Calculated properties

When trigonal La3N2S (P-3m1, No. 164) is calculated with PBEsol, the elastic constant C33 is 186.3 GPa, the elastic constant C44 is 70.38 GPa, the Drude plasma energy (mean over directions) is 3.342 eV, the Drude plasma energy (in the basal plane) is 3.935 eV, the Drude plasma energy (along c) is 1.595 eV and the resistivity times mean free path, ρλ (mean over directions) is 27.64 10⁻¹⁶ Ω m².

We ran PBEsol on tetragonal Ti4RhAu3 (I4/mmm, No. 139) and found that its elastic constant C33 is 279.7 GPa, its elastic constant C44 is 105.1 GPa, its Poisson's ratio (Hill average) is 0.324, its longitudinal speed of sound in a polycrystal is 4.810 km/s, its transverse speed of sound in a polycrystal is 2.455 km/s and its elastic Debye temperature is 327.4 K.

We ran PBEsol on tetragonal MgAl2GeN4 (I-4, No. 82) and found that its elastic constant C33 is 257.4 GPa, its elastic constant C44 is 150.1 GPa, its Poisson's ratio (Hill average) is 0.264, its longitudinal speed of sound in a polycrystal is 9.021 km/s, its transverse speed of sound in a polycrystal is 5.109 km/s and its elastic Debye temperature is 759.1 K.

When tetragonal MoCrN (P4/nmm, No. 129) is calculated with HSE06, the elastic constant C33 is 613.9 GPa, the elastic constant C44 is 82.02 GPa, the Poisson's ratio (Hill average) is 0.305, the longitudinal speed of sound in a polycrystal is 7.937 km/s, the transverse speed of sound in a polycrystal is 4.205 km/s and the elastic Debye temperature is 642.5 K.

When NiAg8 (I4/mmm) is calculated with PBEsol, the elastic constant C33 is 152.8 GPa, the elastic constant C44 is 61.57 GPa, the Poisson's ratio (Hill average) is 0.362, the longitudinal speed of sound in a polycrystal is 4.090 km/s, the transverse speed of sound in a polycrystal is 1.904 km/s and the elastic Debye temperature is 253.6 K.

When tetragonal MgGeP2 (I-42d, No. 122) is calculated with r2SCAN, the elastic constant C33 is 88.05 GPa, the elastic constant C44 is 51.33 GPa, the Poisson's ratio (Hill average) is 0.288, the longitudinal speed of sound in a polycrystal is 6.325 km/s, the transverse speed of sound in a polycrystal is 3.451 km/s and the elastic Debye temperature is 409.0 K.

We ran PBEsol on tetragonal Pd8Al (I4/mmm, No. 139) and found that its elastic constant C33 is 239.2 GPa, its elastic constant C44 is 88.57 GPa, its Poisson's ratio (Hill average) is 0.370, its longitudinal speed of sound in a polycrystal is 4.946 km/s, its transverse speed of sound in a polycrystal is 2.244 km/s and its elastic Debye temperature is 309.6 K.

We ran HSE06 on tetragonal YPd5Sb (P4/mmm, No. 123) and found that its elastic constant C33 is 183.9 GPa, its elastic constant C44 is 64.08 GPa, its Poisson's ratio (Hill average) is 0.341, its longitudinal speed of sound in a polycrystal is 4.474 km/s, its transverse speed of sound in a polycrystal is 2.200 km/s and its elastic Debye temperature is 280.7 K.